Computed values

crystal & system & method & remark & core-level N 1s binding-energy shift (relative to N bonded to N in gaseous N2) [eV] \\
\hline
fluorinated monoclinic HfO2(001), with 7.6 bridging F per nm² & N atom (bonded to N, and to Hf of the surface) of intact adsorbed N2, coverage 0.95 per nm² & PBEsol ΔSCF on r2SCAN+rVV10 geometries & not checked against measurements; one of several forms of this termination; the surface is metastable, as it has a lower form; less sure, as electrons probably drifted into a level that the hole pulls down & -1.39 \\